| Compound | Symmetry | Case | Method | Remark | Result |
|---|---|---|---|---|---|
| CsUTiTe5 | Pmma, no. 51 | - | r2SCAN | - | mean density of states in a window of roughly ±0.4 eV centred on EF 0.445 states/eV per atom; DOS spin polarization near EF 45.78 %; max. atomic spin moment ms 2.124 μB |
| BaSrMg2Si2 | P4mm | P substituting for Si (site 2 of 2), 1 in 16 | TM | doubtful | mean density of states in a window of roughly ±0.4 eV centred on EF 0.287 states/eV per atom |
| AuCu4Mg4 | I4/mmm, no. 139 | - | WC | - | mean density of states in a window of roughly ±0.4 eV centred on EF 0.303 states/eV per atom |
| ScCoPdZn | F-43m, no. 216 | Au on the Pd site (Au_Pd), 1 out of 8 | PBEsol | - | mean density of states in a window of roughly ±0.4 eV centred on EF 0.540 states/eV per atom; DOS spin polarization near EF 1.40 %; total spin moment ms of the cell 0.516 μB; max. atomic spin moment ms 0.424 μB |
| BaTeSe | Imm2 | neutral Se vacancy (next to 2 Te), 36-atom cell | TM | - | mean density of states in a window of roughly ±0.4 eV centred on EF 0.163 states/eV per atom |
| La4Au3Ag | Pm, no. 6 | Zn on the Ag site (Zn_Ag), 1 out of 4 | PBEsol | - | mean density of states in a window of roughly ±0.4 eV centred on EF 0.906 states/eV per atom |
| Ti2WAl | Fm-3m, no. 225 | Zr on the Ti site (Zr_Ti), 1 out of 16 | r2SCAN | - | mean density of states in a window of roughly ±0.4 eV centred on EF 0.617 states/eV per atom |
| Y2VIr3 | R-3m, no. 166 | Mo on the vanadium site (Mo_V), 1 out of 4 | r2SCAN | - | mean density of states in a window of roughly ±0.4 eV centred on EF 0.545 states/eV per atom |
| TaWN | P31m | neutral N vacancy (site 2 of 2), 27-atom cell | HSE06 | - | mean density of states in a window of roughly ±0.4 eV centred on EF 0.396 states/eV per atom |
| 1T-TiSe2 | P-3m1, no. 164 | Mn on the Ti site (Mn_Ti), 1 out of 9 | r²SCAN+rVV10 | - | mean density of states in a window of roughly ±0.4 eV centred on EF 0.304 states/eV per atom; DOS spin polarization near EF 13.82 %; total spin moment ms of the cell 3.08 μB; max. atomic spin moment ms 3.278 μB |
| Ti5Rh3 | P63/mcm | - | MS-PBEl | - | mean density of states in a window of roughly ±0.4 eV centred on EF 1.081 states/eV per atom |
| VMoNi14 | Imm2, no. 44 | - | N12 | - | mean density of states in a window of roughly ±0.4 eV centred on EF 1.465 states/eV per atom |
| L12 PtNi3 | Pm-3m, no. 221 | Ir on the Ni site (Ir_Ni), 1 out of 24 | OFR2 | - | mean density of states in a window of roughly ±0.4 eV centred on EF 1.388 states/eV per atom; DOS spin polarization near EF -50.97 %; total spin moment ms of the cell 19.87 μB; max. atomic spin moment ms 0.819 μB |
| Pd5AgSn3 | P63/mcm, no. 193 | - | TM | - | mean density of states in a window of roughly ±0.4 eV centred on EF 0.350 states/eV per atom |
| Mo3VSe8 | Pmm2, no. 25 | - | BEEF-vdW | - | mean density of states in a window of roughly ±0.4 eV centred on EF 0.360 states/eV per atom |
| CuAuAg7 | P312, no. 149 | - | MS-B86bl | - | mean density of states in a window of roughly ±0.4 eV centred on EF 0.251 states/eV per atom |
| Ta3V2Re6Si | Cmmm, no. 65 | - | r2SCAN | - | mean density of states in a window of roughly ±0.4 eV centred on EF 0.392 states/eV per atom; mixing enthalpy with respect to Cmmm V5Re6Si and Cmmm Ta5Re6Si 37.75 meV atom⁻¹ |
| Sb3Se2 | R-3m | - | HISS | - | mean density of states in a window of roughly ±0.4 eV centred on EF 0.432 states/eV per atom |
| YAlSi | I41md, no. 109 | neutral Si on the Al site (Si_Al), periodic cell with 30 atoms | HISS | - | mean density of states in a window of roughly ±0.4 eV centred on EF 0.250 states/eV per atom |
| Ni5SnGe | P4/mmm, no. 123 | Sb on the Ge site (Sb_Ge), 1 out of 4 | N12 | doubtful: the average over energy may be far from the value at the Fermi level itself, and can even change the other way | mean density of states in a window of roughly ±0.4 eV centred on EF 0.412 states/eV per atom |
| NbRh | P4/mmm, no. 123 | - | PBEsol+SOC | - | mean density of states in a window of roughly ±0.4 eV centred on EF 0.856 states/eV per atom |
| Nb2W5C2N5 | P-6m2, no. 187 | - | PBEsol | - | mean density of states in a window of roughly ±0.4 eV centred on EF 0.335 states/eV per atom |
| SnBi2Sb | C2/m, no. 12 | - | LDA | - | mean density of states in a window of roughly ±0.4 eV centred on EF 0.544 states/eV per atom |
| CoGaSn | F-43m, no. 216 | - | LDA | - | mean density of states in a window of roughly ±0.4 eV centred on EF 0.710 states/eV per atom |